First-principles data

* TaMoSe4 in Cm, No. 8, nanosheet, 1 monolayer: r²SCAN+rVV10 mean nearest-neighbor separation 2.555 Å, thickness between the outermost atoms 3.323 Å, lattice parameter a 3.388 Å, b 5.870 Å
* VMoPt4(100) slab in C2/m, No. 12, thickness t = 12.6 Å: DFT (PBE) mean nearest-neighbor separation 2.703 Å, film thickness t from the outermost nuclear positions 11.00 Å, shortest interatomic distance 2.675 Å
* ordered Ge0.5Sn0.5O2(010) slab in Cmmm, No. 65, thickness t = 6.6 Å: DFT (PBE) mean nearest-neighbor separation 1.946 Å, film thickness t from the outermost nuclear positions 6.101 Å, shortest interatomic distance 1.859 Å
* NbAl(11-20) slab in P-6m2, No. 187, thickness t = 8.8 Å: DFT (PBE) mean nearest-neighbor separation 2.775 Å, film thickness t from the outermost nuclear positions 7.020 Å, shortest interatomic distance 2.730 Å
* rhombohedral antimony triselenide in R-3m, No. 166, nanosheet, 3L: r²SCAN+D3(BJ) mean nearest-neighbor separation 2.827 Å, thickness between the outermost atoms 26.16 Å, average spacing between neighboring layers 9.656 Å
* ordered Mo0.5W0.5S2 in C2/m, No. 12, nanosheet, 2L: PBE+D3(BJ) mean nearest-neighbor separation 2.403 Å, thickness between the outermost atoms 9.216 Å, average spacing between neighboring layers 6.073 Å
* tungsten(110) slab, thickness t = 8.9 Å: DFT (PBEsol) mean nearest-neighbor separation 2.674 Å, film thickness t from the outermost nuclear positions 6.559 Å, shortest interatomic distance 2.674 Å
* TlGaSe2 in I4/mcm, (100) surface, 15.6 Å film: DFT-LDA mean nearest-neighbor separation 2.603 Å, film thickness t from the outermost nuclear positions 14.26 Å, shortest interatomic distance 2.390 Å
* CaHfPt2(010) slab in Amm2, No. 38, thickness t = 6.8 Å: DFT-LDA mean nearest-neighbor separation 2.661 Å, film thickness t from the outermost nuclear positions 5.720 Å, shortest interatomic distance 2.561 Å
* PtCo2Si6 in Immm, (001) surface, 17.1 Å film: DFT (PBEsol) mean nearest-neighbor separation 2.306 Å, film thickness t from the outermost nuclear positions 15.30 Å, shortest interatomic distance 2.245 Å
* GdN in Fm-3m, (001) surface, 9.8 Å film: DFT-LDA mean nearest-neighbor separation 2.319 Å, film thickness t from the outermost nuclear positions 7.231 Å, shortest interatomic distance 2.304 Å
* MoAg(010) slab in P21/m, No. 11, thickness t = 6.1 Å: DFT (PBEsol) mean nearest-neighbor separation 2.538 Å, film thickness t from the outermost nuclear positions 4.295 Å, shortest interatomic distance 2.385 Å